formula & space group & case & theory & result & experimental value \\
\hline
PdB2SiO6 & R-3 & - & r²SCAN & cell length a 4.578 Å; lattice constant c 14.53 Å; crystallographic density Dx 4.761 g cm⁻³; mean NN distance 1.505 Å & - \\
neptunium silicide (NpSi2) & C2/c & +1% biaxial strain parallel to (010) & GGA-PBEsol & cell length a 5.542 Å; unit-cell parameter b 5.462 Å; lattice constant c 7.595 Å; crystallographic density Dx 9.066 g cm⁻³; mean NN distance 2.510 Å; shortest Np–X distance (X in the first shell) 2.960 Å & unstrained NpSi2 (I41/amd): density 9.08 g/cm³ (X-ray) \\